When the Ho-Ni-Al compound HoNiAl$_{4}$ (Cmcm) is calculated with r2SCAN, the shear modulus of elasticity is 66.6 GPa, the modulus of elasticity is 164 GPa, the Poisson's ratio σ is 0.23, the density ρ is 5.44 g cm⁻³, the bulk modulus under hydrostatic loading is 102 GPa and the universal anisotropy index A^U is 0.35.